First-principles data

compound; space group; system; functional; remark; total energy with respect to the P4mm configuration with 17% unlike-atom pairs [meV atom⁻¹]
tetragonal C1 N1 Nb1 Zr1; #99; P4mm order with 33% unlike pairs; optB88-vdW; doubtful: it includes the strain energy of another functional's geometry; -10.38